- monoclinic Y6SnSe3S2 [C2/m, #12]: r2SCAN band centre from the Fermi level (filled shells, Se 4p) -4.89 eV, electrons per atom (filled shells, S 3p) 4.6, band centre from the Fermi level (filled shells, S 3p) -5.56 eV